First-principles data

1. trigonal CaCd2As2 (0001) covered by orthorhombic La2TiO5 (001): r2SCAN+rVV10 separation work 0.893 J/m2, shortest interatomic distance across the interface 2.21 Å, interfacial dipole shift -1.23 eV
2. rhombohedral GaF3 (01-12) covered by rhombohedral ZnPtF6 (01-12): r2SCAN+rVV10 separation work 1.46 J/m2, shortest interatomic distance across the interface 1.96 Å, interfacial dipole shift -1.01 eV
3. zinc-blende BeTe (110) covered by hexagonal GaN (11-20): r2SCAN+rVV10 separation work 0.951 J/m2, shortest interatomic distance across the interface 1.58 Å, interfacial dipole shift 0.0364 eV
4. fcc Cu (111) covered by CsCl-type ThTe (110): r2SCAN+rVV10 separation work 2.27 J/m2, shortest interatomic distance across the interface 2.68 Å, work function of ThTe minus that of Cu -2.28 eV
5. cubic ZnS (110) covered by monoclinic Pt3Si (10-1): r2SCAN+rVV10 (remark: this method failed a lab check: work of separation) separation work 1.45 J/m2
6. cubic CsPbCl3 (110) covered by monoclinic PbTi3O7 (100): r2SCAN+rVV10 separation work 0.414 J/m2, shortest interatomic distance across the interface 2.59 Å, interfacial dipole shift -0.528 eV
7. cubic Cu3NbSe4 (110) covered by face-centered cubic Ag (110), coincidence cell 2: r2SCAN+rVV10 (remark: this method failed a lab check: work of separation) separation work 0.987 J/m2
8. tetragonal Cu2ZnGeSe4 (101) covered by cubic ZnSe (110), coincidence cell 3: r2SCAN+rVV10 separation work 0.477 J/m2, shortest interatomic distance across the interface 2.41 Å, interfacial dipole shift -0.501 eV
9. monoclinic AlNbO4 (001) covered by cubic GeTe (111), coincidence cell 2: r2SCAN+rVV10 separation work 0.335 J/m2, shortest interatomic distance across the interface 2.74 Å, interfacial dipole shift -0.0508 eV
10. Im-3m Na(100) on Pm-3m NdCd(100): r2SCAN+rVV10 separation work 1.05 J/m2, shortest interatomic distance across the interface 3.04 Å, work function of Na minus that of NdCd -1.35 eV
11. P21/m MoTe2(001) on Cmc21 Si2N2O(110): r2SCAN+rVV10 (remark: this method failed a lab check: work of separation) separation work 0.363 J/m2
12. tetragonal HfO2 (001) covered by hexagonal AlN (10-10), coincidence cell 4: r2SCAN+rVV10 separation work 2.49 J/m2, shortest interatomic distance across the interface 1.77 Å, interfacial dipole shift -0.598 eV